Simulation summary

1. Al (aluminum) (Fm-3m), random substitution of aluminum by zirconium, 2.9 defects per 100 lattice sites: r²SCAN on PBEsol geometries density of states at the Fermi level 0.40 states/(eV atom)
2. reaction OH* → H* + O* on Al/Cu-terminated θ-CuAl2(101): optB88-vdW//rev-vdW-DF2 (remark: not checked against measurements) reaction energy with each species adsorbed separately -0.84 eV
3. (10-14)-oriented MnCl2 surface, reaction MnI2* → Mn vacancy + MnI2(g) at a top Mn atom (originally bonded to 5 Cl), 1.58 nm² surface cell: ωB97M-V//r²SCAN+rVV10 (remark: not checked against measurements) desorption energy of the etching product 3.03 eV
4. one H2 molecule on free-standing graphene with a trivacancy: rev-vdW-DF2 on r²SCAN+rVV10 geometries (remark: r2SCAN+rVV10 missed its lab check on the few such cases measured; bonds of the sheet break open; one such state, which may not be the lowest) energy change on dissociative chemisorption from the free gas -2.85 eV
5. reaction Ir(EtCp)(CO)2* → Ir(cyclo[C(CHCH3)CHCHCHCH])(CO)2* + H* on Ir(111) precovered with 1.9 (EtCp) per nm², surface cell area 1.61 nm²: r²SCAN+rVV10//rev-vdW-DF2 (remark: the same calculation in rev-vdW-DF2 missed its lab check on clean surfaces' barriers; an adsorbate's ring lies on the surface, and has nearly left its metal) activation energy from the adsorbed reactant 0.54 eV
6. Ti-doped t-Hf0.5Zr0.5O2 (P42/nmc, 12.5% Ti on cation sites), lattice-matched to the polar phase's (111) plane under +2% biaxial strain, own minimum-energy orientation, cation disorder from a single Hf14Zr14Ti4O64 SQS: HSE06 on r²SCAN+rVV10 geometries (remark: not checked against measurements; the tetragonal cell is distorted, and is tetragonal only on average) energy of the highest filled state with respect to the polar Pca2_1 film's, with the anions as the alignment reference -0.03 eV, conduction band edge relative to that of the polar Pca21 film, with levels aligned at the anions 0.09 eV
7. the reaction Rh(C2H4)2(acac)* → Rh(CH3C(O)CHC(CH2)O)(C2H4)2* + H* on Rh(111) precovered with 11.4 Al per nm², 1.57 nm² cell, acac: acetylacetonate: r²SCAN+rVV10//rev-vdW-DF2 (remark: the same calculation in rev-vdW-DF2 missed its lab check on clean surfaces' barriers; the layer has a lower arrangement that the search missed; the barrier may be far too high, as the path may not begin at the reactant's lowest pose; the surface itself rearranges; the search may have missed a lower arrangement of the layer; the slab's lower magnetic state isn't used) transition-state energy referenced to the vapour-phase reactant -3.18 eV
8. GaAs (gallium arsenide), Si_As–V_As pair, charge +1, spin 1/2, about Cs symmetry, nucleus: Ga with 1 Si at 2.35 Å and 2 As at 2.42 Å, 4.32 Å from the atom with the most spin: PBEsol on HSE06 geometries (remark: this charge is never the stable one; the isotropic part lacks core polarization) isotropic hf interaction constant a of ⁶⁹Ga 9.37 MHz, b(⁶⁹Ga) (axial hf term, A∥ = a + 2b) 13.6 MHz
9. pristine monoclinic ZrO2(-111), Cl atom (bonded to Mo; Cl-Mo 2.29 Å) of intact adsorbed MoOCl4, θ = 0.75 nm⁻²: HSE06 ΔSCF on r²SCAN+rVV10 geometries (remark: not checked against measurements; partly dissociated, with a bond stretched by over 18%; less sure, as electrons probably drifted into a level that the hole pulls down) E_B(Cl 2p3/2) − E_B(Cl 2p3/2, Cl bonded to Mo in MoOCl4 gas) -2.14 eV
10. bare W(110), N atom (bonded to 2 C and Ti) of intact adsorbed Ti(NMe2)4, coverage 0.88 per nm²: r²SCAN on r²SCAN+rVV10 geometries (remark: at best metastable, as a reacted form is lower) ground-state Bader charge of N -1.23 e
11. a-In–Ga–Zn–O with cation ratio In:Ga:Zn = 2:1:2, O atom (bonded to 3 In; 2.59 Å from the defect) at an O vacancy holding two H (charge 0; as two H on metals; the missing O was bonded to 3 In and 1 Zn; nearest metals In at 2.0 Å, Zn at 2.1 Å, In at 2.2 Å, In at 2.3 Å and Zn at 3.6 Å): LAK on r²SCAN geometries (remark: such values missed their lab check; a learned potential made the glass) ¹⁷O quadrupolar coupling constant C_Q 3.86 MHz
12. Si3N4/Al0.25Ga0.75N (polar faces), N vacancy (charge +3; 5.8 Å into the Al0.25Ga0.75N from the interface at the N face (000-1) of Al0.25Ga0.75N; nearest its centre are Al at 2.4 Å, Ga at 2.4 Å and Ga at 2.4 Å) in a stack: PBEsol on HSE06 geometries (remark: atoms' shifts narrowly missed their lab check; one small model of the interface) defect-induced initial-state Al 2p core-level shift for one atom 2.4 Å from the defect center 1.76 eV, defect-induced initial-state Ga 2p binding-energy shift averaged over 2 atoms 2.4 Å from the defect center 1.94 eV, defect-induced initial-state Al 2p core-level shift for one atom 2.7 Å from the defect center 0.95 eV, initial-state defect-induced N 1s BE shift (mean of 2 atoms, 3.1 Å from the defect's centre, 3rd highest of 3 sorts there) 1.01 eV, defect-induced ΔE_B(N 1s) (initial state, one atom 3.1 Å from the defect center, 2nd highest of 3 distinct values there) 1.21 eV, initial-state ΔBE(N 1s) due to the defect (single atom, highest ΔBE of 3 site types 3.1 Å from defect center) 1.30 eV
13. hydroxyl-terminated hexagonal La2O3(0001) with a surface OH density of 10.0 nm⁻², band of the O-H stretch of OH bonded to three La (one mode per cell) at the reacting site after the step O-H* + HfCl4 → O-HfCl3* + HCl, cell area 1.2 nm²: rev-vdW-DF2 (remark: not checked against measurements; one of several forms of this termination; the product may have lower forms) infrared intensity per cell for polarization perpendicular to the surface 15 km/mol
14. (111)-oriented germanium in which every top surface atom carries one H atom, etch step (*Ge)SiHF2 + HF(g) + H2O(g) → *GeH + H2O(g) + SiHF3(g) (HF breaking the last Si-Ge back bond, with H2O as the proton's relay), 1.25 nm² surface cell: r²SCAN+rVV10 (remark: other bonds change too) shift in the out-of-plane dipole per cell relative to the pre-step surface (positive toward vacuum, after reaction and loss of any volatile product) 0.14 e Å
15. c-boron phosphide, Cl_i center, defects of charge +1, ignoring scattering from mobile carriers: HSE06 (partly with r²SCAN force constants) + T-matrix and Boltzmann transport (remark: the same calculation in r2SCAN missed its lab check on dopants that give free carriers; from a small supercell, whose images affect the defect strongly) threshold defect concentration (10% decrease in lattice thermal conductivity κ_lat, 300 K) 3.1e+18 per cm³, threshold defect concentration (50% decrease in lattice thermal conductivity κ_lat, 300 K) 5.2e+19 per cm³
16. amorphous In-Ga-Zn oxide (In:Ga:Zn = 2:3:1), O atom (bonded to 2 In and 1 Ga; 2.73 Å from the defect) at an O vacancy with one H 5.5 Å away (charge +1; as H on metal; the missing O was bonded to 1 In and 2 Ga; the metals nearest to the vacant site are Ga at 1.8 Å, Ga at 2.1 Å, In at 2.3 Å, Ga at 2.8 Å and Ga at 3.3 Å): DFT (r2SCAN) (remark: such values missed their lab check; a learned potential made the glass) ¹⁷O quadrupolar coupling constant C_Q 4.43 MHz, EFG asymmetry parameter η 0.68
17. 4H-silicon carbide (P6_3mc), B_C–Si_C pair, 4H polytype, charge 0, spin 1/2, on the quasi-cubic site of C and the quasi-cubic site of C, about C1 symmetry, nucleus: Si with 3 C at 1.87 to 1.88 Å and 1 Si at 2.20 Å, 4.91 Å from the atom with the most spin: r²SCAN on HSE06 geometries (remark: the isotropic part lacks core polarization) ²⁹Si isotropic hyperfine coupling constant -34.6 MHz, ²⁹Si anisotropic hyperfine parameter b (with A∥ = a + 2b) -8.91 MHz
18. fluorinated monoclinic HfO2(001), with 7.6 bridging F per nm², recoil ejection of F from the surface, kick 50° from the outward normal at a random open azimuth to the F atom, which has 2 F-Hf bonds to the surface and is outermost, 1.06 nm² cell at 0 K: DFT (r2SCAN) mean fluorine-hafnium bond length to the surface before the kick 2.10 Å, q(F) of the kicked atom (Bader partitioning, before recoil) -0.73 e, avg. Bader charge (bonded Hf neighbors, pre-kick) 2.65 e
19. atomic N overlayer on ScSi(010) with Sc termination, axes c < a < b, 5.2 N atoms/nm²: BEEF-vdW on rescaled rev-vdW-DF2 geometries (remark: the same calculation in rev-vdW-DF2 missed its lab check on pure metals) mean adsorption energy per N atom, N taken from gaseous NH3 minus 3/2 H2, negative if exothermic -0.04 eV
20. TiN(111), with a full layer of O in the places of the next N, and H on one O in three, those unreacted O-H bonds that were held in place (3 per cell) around the step O-H* + SiMe3(NMe2) → O-SiMe3* + HNMe2, 0.9 nm² cell: finite-field PBEsol (remark: not checked against measurements; an idealized termination; the product may have lower forms; each bond is taken as a local mode) total integrated IR intensity of their stretching bands after the step (out-of-plane polarization) 79 km/mol
21. dissociation of adsorbed SiHI3 into SiHI2* and I* on Ni-terminated δ-Ni2Si(100) (lattice parameters b < a < c) bearing 15.3 Si atoms per nm², surface cell area 1.05 nm²: rev-vdW-DF2 (remark: not checked against measurements) reaction energy with each species adsorbed separately -1.13 eV
22. SiH2Cl2(ad) → SiHCl2(ad) + H(ad) on RuSi(110) (CsCl prototype, Ru/Si-terminated) with TMM precoverage 2.1 nm⁻², 0.97 nm² cell, tmm: trimethylenemethane: harmonic transition-state theory on r²SCAN+rVV10//rev-vdW-DF2 (remark: the same calculation in rev-vdW-DF2 missed its lab check on clean surfaces' barriers; the surface itself rearranges; the layer rearranges into a higher form than its reference, and a lower one may exist) log10 of the reverse reaction rate per site in s⁻¹ at unit coverages and 300 °C 5.4, log10 of the reactive sticking coefficient at 300 °C, neglecting site blocking by the layer 0.0
23. α-alumina (R-3c), Y_Al–O_i pair, charge +1, spin 1/2, about C1 symmetry, nucleus: O with 1 O at 1.32 Å, 1 Al at 1.79 Å and 1 Y at 2.45 Å, part of the defect and with the most spin: r²SCAN on HSE06 geometries ¹⁷O quadrupole coupling constant 14.4 MHz, atomic spin population (Voronoi partitioning) 0.446 electrons
24. encounter complex of AlH(CH3)2 and (CH3)3CNH2 in the gas-phase protolysis yielding Al((CH3)3CNH)(CH3)2 and H2, S = 0: PBE0-D3(BJ)//ωB97X-D3(BJ) (remark: not checked against measurements) enthalpy relative to the separated reactants at 298 K -119.0 kJ/mol